Calculated properties

crystal	case	functional	d_min(N–Ti) [Å]	longest N-Ti bond distance [Å]
pristine TiN(100)	surface N atom (bonded to 5 Ti; level with the surface's top heavy atom; one of 13 alike)	r2SCAN+rVV10	2.12	2.16